| Crystal | Symmetry | System | Theory | Remark | Result |
|---|---|---|---|---|---|
| conversion of the ring species cyclo[CH2CH2CH2CH2CH2CH2CH2CH]* to cyclo[CH2CH2CH2CH2CH2CH2CHCH]* with release of H* onto Ir(111) | - | - | r2SCAN+rVV10//rev-vdW-DF2 | not checked against measurements | reaction energy with each species adsorbed separately -0.51 eV |
| hydroxylated anatase TiO2(001), with 4.7 terminal OH per nm² | - | surface O atom (bonded to Ti; accepting an H bond from N, accepting 2 H bonds from O; 0.2 Å below the adsorbate-free surface's top heavy atom) beside reacted NH3 (turned into NH4 (with H from the slab, with no bond to the surface)), coverage 0.78 per nm² | PBEsol ΔSCF on r2SCAN+rVV10 geometries | the real surface's full reconstruction is left out; other products may be lower | binding energy Eb of the oxygen 1s level with respect to the vacuum level of the surface without adsorbates (calibrated to one measured line) 535.45 eV; binding energy offset of the oxygen 1s photoemission peak from the substrate's own peak -0.24 eV |
| monolayer GeS in the SnS structure | - | at +4% strain along the armchair axis with the other axis held, in a form with no polar shift, on the polar form's lattice | DFT-PBEsol | not checked against measurements | energy relative to the polar phase 209.26 meV per 4-atom cell |
| surface dissociation step NH3* + * → NH2* + H* on Al/Ni-terminated NiAl(110) | - | - | rev-vdW-DF2 | - | length of the breaking N-H bond in the transition state 1.65 Å; imaginary frequency of the transition state (magnitude, rigid slab) 692 cm-1; net atomic Bader charges summed over the adsorbate in the transition state -0.62 e; ZPE difference between transition state and initial state -0.23 eV |
| InGaZnO4 (amorphous) | - | O atom (bonded to 2 Ga and 1 Zn; 2.97 Å from the defect) at an O vacancy holding one H (charge +1; as H on metal; the missing O was bonded to 2 In, 1 Ga and 1 Zn; nearest metals In at 2.0 Å, Zn at 2.1 Å, Ga at 2.2 Å, In at 2.8 Å and Zn at 3.2 Å) | DFT (r2SCAN) | such values missed their lab check; a learned potential made the glass | ¹⁷O quadrupolar coupling constant C_Q 3.78 MHz; asymmetry parameter η of the electric field gradient tensor 0.39 |
| substrate-free HfO2 film 8 cation layers thick, cut parallel to the (111) plane of the monoclinic P21/c crystal | - | with 4 H2O taken up on each face per 49 Å² cell | r2SCAN+rVV10 | not checked against measurements | mean metal–ligand bond length of surface OH species attached to 2 metal centres 2.14 Å; Bader group charge averaged over surface OH species with 2-fold cation coordination -0.69 e; average metal–H2O bond length of surface μ_1-H2O 2.37 Å; mean Bader charge qB of surface H2O ligands bound to 1 metal centre 0.02 e |
| bare W(110) | - | bis(ethylcyclopentadienyl)ruthenium adsorbed on a full inhibitor layer of butanethiol (bound by BuSH → C4H9* + S* + ½ H2; 2.7 per nm²), 1.48 nm² cell | r2SCAN+rVV10 | not checked against measurements | adsorption energy for molecular (undissociated) adsorption, negative if favorable -0.92 eV |
| amorphous In-Ga-Zn oxide (In:Ga:Zn = 4:2:3) | - | O atom (bonded to 2 In and 2 Zn; 3.97 Å from the defect) at interstitial H (charge +1; as a hydroxyl; nearest metals Ga at 2.4 Å, In at 2.7 Å, Ga at 2.8 Å, In at 2.8 Å and In at 2.8 Å) | DFT (r2SCAN) | not checked against measurements; a learned potential made the glass; without the cell's charged background, about 0.2 eV higher per unit of positive charge; with the core hole its sign may differ | initial-state O 1s core-level binding energy shift relative to the O average in the defect-free film -0.12 eV; O 1s binding energy shift in the initial-state approximation, relative to the same atom without the defect 0.15 eV |
| asymmetric 46.8° grain boundary (1 -12 8)/(14 -3 2) (Σ19) in L12 Al3Sc | - | - | PBEsol + Landauer transport | the same calculation in r2SCAN missed its lab check on pure metals' clean boundaries | areal resistance 1.69 fΩ m²; mean electron reflectivity seen from the (1 -12 8) grain 49.3 %; mean electron reflectivity seen from the (14 -3 2) grain 49.7 %; Landauer conductance per unit cross-sectional area 0.2926 ×10¹⁵ S/m² |
| amorphous indium gallium oxide with an atomic In:Ga ratio of 1:2 | - | Ga atom (bonded to 4 O; 3.94 Å from the defect) at an O vacancy holding two H (charge +2; as one H on metal and a hydroxyl; the missing O was bonded to 4 Ga; nearest metals Ga at 1.8 Å, Ga at 2.0 Å, Ga at 2.2 Å, Ga at 2.2 Å and Ga at 3.3 Å) | LAK on r2SCAN geometries | such values missed their lab check; a learned potential made the glass | ⁷¹Ga quadrupolar coupling constant C_Q -15.6 MHz |
| the gas-phase dissociation TiCl2(OMe)2 → TiCl2(OMe) + OCH3 | - | - | r2SCAN-D4//ωB97X-D3(BJ) | not checked against measurements | BDE(0 K) 4.11 eV |
| surface reaction CHCN_ads → CH_ads + CN_ads on CoSi2(111), Si termination | - | - | rev-vdW-DF2 | - | r‡(C–C), breaking bond 2.24 Å; imaginary frequency of the transition state (magnitude, rigid slab) 323 cm-1; net atomic Bader charges summed over the adsorbate in the transition state -2.31 e; ZPE difference between transition state and initial state -0.08 eV |
| the gas-phase dissociation SiPh(OMe) → SiPh + OCH3 | - | - | ωB97M-V//ωB97X-D3(BJ) | not checked against measurements | BDE(0 K) 4.71 eV |
| reaction Mo(C6H6)2* → Mo(cyclo[CCHCHCHCHCH])(C6H6)* + H* on Mo(110) precovered with 9.1 NH per nm² | - | 1.75 nm² cell | harmonic transition-state theory on RPBE//rev-vdW-DF2 | the barrier may be too high, as the path starts above the reactants' lowest state; the layer rearranges into a higher form than its reference, and a lower one may exist; any barrier to entering the layer is left out; may be too fast, as any rise to the separated fragments isn't counted | log10(sr) at 300 °C, with sr the reactive sticking coefficient without blocking by the layer -17.9 |
| diamond-cubic Ge | - | substitutional yttrium (YGe), charge -1, Y relaxed off the site, no free-carrier scattering, 1e20 defects/cm³ | PBEsol (partly with r2SCAN force constants) + T-matrix and Boltzmann transport | the same calculation in r2SCAN missed its lab check on dopants that give free carriers; from a small supercell, whose images affect the defect strongly; the host's gap nearly or wholly closes in this functional; rough, as an atom is too loosely held to be harmonic; rough, as it relaxed to another structure than r2SCAN's; that move may be an artifact of one k-point; rough, as its distortion may be an artifact of one k-point | average inverse phonon lifetime due to defects at 0.5 THz 0.69 ns⁻¹; average inverse phonon lifetime due to defects at 1 THz 49 ns⁻¹; average inverse phonon lifetime due to defects at 1.5 THz 100 ns⁻¹; average inverse phonon lifetime due to defects at 2 THz 110 ns⁻¹; average inverse phonon lifetime due to defects at 3 THz 110 ns⁻¹; average inverse phonon lifetime due to defects at 4 THz 130 ns⁻¹ |
| Ru | P63/mmc, #194 | free-standing 1.15 nm diameter [10-10] nanowire, 36 atoms per repeat, 300 K, current along the wire | PBEsol on rescaled r2SCAN geometries | not checked against measurements; functionals differ widely on its moments | ballistic conductance Gb with EF shifted by -0.2 eV 8.19 G₀; ballistic conductance Gb with EF shifted by -0.1 eV 8.12 G₀; ballistic conductance Gb with EF shifted by +0.1 eV 7.56 G₀; ballistic conductance Gb with EF shifted by +0.2 eV 9.77 G₀ |